Computed values

Within PBEsol, Sr2Ti2O5 (space group P4/mmm) is found to have an electronic DOS in a window of about ±0.4 eV centered on the Fermi energy of 0.356 states/eV per atom.
Mo3Si4Ge2 (space group C2) was studied in r2SCAN, where its density equals 7.248 g/cc, its avg. NN distance r_NN equals 2.570 Å, its unit-cell edge length a equals 4.653 Å, its b equals 8.082 Å, its c equals 6.646 Å and its cell angle beta (conventional cell) equals 90.23 deg.
The (100) surface of La2Rh2Pd (space group P4/mbm) (11.0 Å film) was studied in r2SCAN+SOC, where its electronic DOS in a window of about ±0.2 eV centered on the Fermi energy equals 0.378 states/eV per atom.
Ru-site Au (site 3 of 5) in hexagonal Ru9Ir (space group P-6m2, #187) (2.78% Au) was studied in r2SCAN (remark: doubtful: the average over energy may be far from the value at the Fermi level itself, and can even change the other way), where its electronic DOS in a window of about ±0.4 eV centered on the Fermi energy equals 0.836 states/eV per atom.